Calculated properties

[HSE06] Ba2TiSnO6 (space group No. 38), neutral Cu interstitial, calculated in a cell of 30 atoms (remark: doubtful): calculated largest gap near EF = 2.018 eV, net spin magnetisation per cell = 0.250 μB, maximum atom-resolved spin moment = 0.222 μB
[r²SCAN+SOC] ZrNiGe (space group No. 129), substitutional As impurity at the Ge site, 1 in every 8 substituted: substitutional energy = -0.62 eV
[r²SCAN] NaMg2AlS4 (space group No. 121), (100) face, film thickness 9.0 Å: surface energy per unit area = 0.83 J m-2
[HSE06] nickel pyrovanadate (Ni2V2O7) (space group No. 12): calculated electronic band gap = 3.23 eV